* trigonal InGa₂Al₃Sb₆ [P3m1], under 4 GPa pressure: BEEF-vdW mean atomic volume 29.3 A^3/atom
* NaCl-type MgSe, under 1.5 GPa pressure: PET-OMAD-S (machine-learned potential) mean atomic volume 19.8 A^3/atom
* Al5NAs3Sb [Cm]: SevenNet-l3i5 (machine-learned potential) mean atomic volume 21.4 A^3/atom
* rhombohedral FePbF₆ [R3̄]: r2SCAN mean atomic volume 17.9 A^3/atom